First-principles data

Rh6PbGe4 (space group P-6m2, No. 187); r²SCAN; volume: 15.6 Å³/atom
TiCr3B4 (space group Cm, No. 8); r²SCAN; volume: 8.8 Å³/atom
Ni2Pa3B2N3 (space group I4/mmm); r²SCAN; volume: 12.4 Å³/atom
LiRuGe (space group Cmcm, No. 63); r²SCAN; volume: 14.4 Å³/atom
Na3OBr (space group Pm-3m); r²SCAN; volume: 18.7 Å³/atom
MgHfIr2Sb2 (space group P-4m2, No. 115); r²SCAN; volume: 20.7 Å³/atom
CeCuPb (space group P63mc); r²SCAN; volume: 24.5 Å³/atom
TaWMo (space group Fmm2, No. 42); r2SCAN+rVV10; volume: 16.3 Å³/atom
Rh6PbAs4 (space group P-6m2, No. 187); r²SCAN; volume: 15.8 Å³/atom
CaRu2GeN (space group Cmcm, No. 63); r²SCAN; volume: 15.4 Å³/atom
Pb2CdCl2F4 (space group I4/mmm, No. 139); r2SCAN+rVV10; volume: 17.6 Å³/atom
Sc2Rh3Ir (space group P63/mmc, No. 194); r²SCAN; volume: 16.2 Å³/atom
LaNi2Be2 (space group I4/mmm, No. 139); r²SCAN; volume: 14.8 Å³/atom
ReIr2B2 (space group I4/mmm); LDA; volume: 11.0 Å³/atom
ThIr2B2 (space group Fddd, No. 70); PBE; volume: 15.2 Å³/atom
AcAlN2 (space group I-42d); r2SCAN+rVV10; volume: 14.9 Å³/atom